Simulation summary

| crystal | symmetry | theory | result |
|---|---|---|---|
| Ni4MnSc | F-43m | AM05 | density of states N(E) averaged over approximately EF ± 0.2 eV 0.873 states/eV per atom; degree of spin polarisation around EF -46.13 %; maximum atom-resolved spin moment 3.718 μB |
| Pd7Co | I4/mmm | PBEsol | density of states N(E) averaged over approximately EF ± 0.2 eV 1.451 states/eV per atom; degree of spin polarisation around EF -46.69 %; G_VRH 72.67 GPa; E_VRH 194.9 GPa; c11 258.9 GPa; c12 179.3 GPa |